Simulation summary

hybrid DFT (HSE06) run on an adatom of H on free-standing monolayer BiOCl (remark: the same atoms are lower as another defect; such sites, shapes and spins missed their lab check) finished: out-of-plane height of H above the monolayer's outer atomic plane in the -1 charge state = 1.59 Å, atomic charge of H by Bader partitioning, total charge -1 = -0.30 e, spin magnetic moment per supercell, charge state -2 = 1 Bohr magnetons, nearest-neighbor H–Bi distance in charge state -2 = 1.81 Å, out-of-plane height of H above the monolayer's outer atomic plane in the -2 charge state = 1.91 Å, atomic charge of H by Bader partitioning, total charge -2 = -0.33 e